Calculations on a Te dopant on a P site (9-fold site) in MgCo6P4 (P-6m2) (1/12 substitution) with r2SCAN+SOC (remark: doubtful: it includes the strain energy of another functional's geometry) yield a substitution energy of 3.75 eV.

With r²SCAN, we obtain for a neutral In-on-Sn antisite in Cu4In3Sn (Pmm2) (32-atom cell) a density of states within about 0.4 eV of the Fermi level of 0.300 states/eV per atom.

Calculations on a SrRhCoSi2(100) slab (I-4m2) (film thickness 8.0 Å) with DFT-LDA yield a work function of 4.09 eV.

With r²SCAN, we obtain for the (001) surface of Ra2PdO3 (Immm) (6.7 Å film) a computed band gap of 0.26 eV.

Calculations on Zr2AlFe7Au2 (Pm) (far pair) with r²SCAN yield a shortest distance between the two Al atoms of 4.939 Å.

Calculations on neutral antisite Zn on the Mg sublattice (site 2 of 3) in Mg3Cd3Zn2O8 (Amm2) (32-atom supercell) with GGA-PBEsol yield a mean outward shift of the defect site's first shell of neighbours of 0.012 Å and a largest shift of a host atom of 0.041 Å.

Calculations on the (10-11) surface of MoPd4 (R-3m) (7.1 Å film) with HSE03 (remark: doubtful) yield a density of states within about 0.2 eV of the Fermi level of 1.075 states/eV per atom.

With HSE, we obtain for a neutral Ti-on-Mn antisite in TiMnO4 (Cccm) (36-atom cell) a computed widest gap near the Fermi level of 3.108 eV, a computed gap between filled and empty levels of 3.108 eV, a net spin moment of the cell of 15 μB and a largest spin moment on one atom of 2.729 μB.